Calculated properties

The reaction OH* + MeOH → OMe* + H2O (surface group's replacement) on hydroxylated anatase TiO2(001), with 4.7 terminal OH per nm² (1.28 nm² cell) was studied in r2SCAN+rVV10, where its Bader charge of the reacting Ti atom at the transition state equals 2.33 e and its Bader charge of the reacting H atom at the transition state equals 0.65 e.